First-principles data

- Fe-Zn-Cd compound Fe9Zn2Cd [Cmmm]: DFT-r2SCAN (remark: doubtful: it includes the strain energy of another functional's geometry) energy of mixing from Fe3Zn and Fe3Cd in the P4/mmm structure 98.92 meV/atom